Simulation summary

* transition state of hydrogen in-diffusion at the (111) surface of rhodium, the most weakly bound atom of an adsorbed layer of 10.6 H atoms/nm² (6 per cell), with the others left on the surface, between its most stable site up to 2.15 Å deep and that 2.15 to 4.3 Å deep: rev-vdW-DF2 greatest distance moved by a host atom under the combined influence of the cell's H atoms 0.12 Å, lattice distortion energy of the host per cell, induced by all H atoms together 0.41 eV